Calculated properties

CuSrBaAsO [Pm]
functional: r2SCAN+rVV10
directionally averaged hole effective mass (harmonic mean): 0.370 m₀
energy relative to the composition-weighted average of Ba$_{2}$CuAsO and Sr$_{2}$CuAsO in their P21/m forms: 11.26 meV per atom

LiO$_{2}$Cl [P4$_{2}$/ncm], free-standing 2D crystal, 3 layers
functional: MVS
directionally averaged hole effective mass (harmonic mean): 3.205 m₀

Mo$_{3}$SeS$_{3}$Te$_{2}$ [Cm]
functional: rVV10
directionally averaged hole effective mass (harmonic mean): 0.953 m₀
G$_{H}$: 32.35 GPa
Young's modulus (Voigt–Reuss–Hill average): 80.15 GPa
maximum zone-centre phonon frequency ω$_{max}$ of the modelled cell: 398.4 1/cm
energy relative to the composition-weighted average of Mo$_{3}$S$_{4}$Te$_{2}$ and Mo$_{3}$Se$_{4}$Te$_{2}$ in their Cm forms: 8.450 meV per atom
ν$_{VRH}$: 0.239

CaMgSi2P4 [I-4]
functional: LDA
directionally averaged hole effective mass (harmonic mean): 0.484 m₀

Nb$_{2}$SnBaO$_{8}$ [C2/m]
functional: HSE03
remark: doubtful
directionally averaged hole effective mass (harmonic mean): 1.804 m₀

Zn$_{2}$HgMgSe$_{4}$ [Cm]
functional: vdW-DF-C09
directionally averaged hole effective mass (harmonic mean): 0.359 m₀

PbCa$_{4}$Te$_{5}$ [I4/mmm]
functional: r²SCAN
directionally averaged hole effective mass (harmonic mean): 0.184 m₀

SrGeSe$_{3}$ [C2/m]
functional: LDA
directionally averaged hole effective mass (harmonic mean): 0.748 m₀

SnZrS$_{4}$ [C2/c]
functional: rev-vdW-DF2
directionally averaged hole effective mass (harmonic mean): 0.644 m₀

ZrHfGe$_{2}$O$_{8}$ [P-1]
functional: r2SCAN+rVV10
directionally averaged hole effective mass (harmonic mean): 1.865 m₀

Bi$_{2}$S$_{2}$Se [Immm]
functional: TM
directionally averaged hole effective mass (harmonic mean): 0.255 m₀

Mg2Cd2HgSeTe4 [C2]
functional: GLLB-SC
directionally averaged hole effective mass (harmonic mean): 0.349 m₀